First-principles data

compound  space group  theory  remark  mean electron effective mass [m_e]
Al1 Ca1 In1 O4  P2_1/m  rMS-RPBEl  -  0.35
Cd1 Mg3 S1 Se2 Te1  Amm2  MGGAC  -  0.26
InAl4PAs4  Cm  PBEsol  doubtful  0.33
Cu2HfS3  P21/m  PBEsol  doubtful  0.88